PtSTe on ZrSSe by HSE06 with r²SCAN's spin-orbit shift (remark: unreliable, as it has next to no gap) -> computed lower sheet's gap 1.376 eV, computed upper sheet's gap 1.230 eV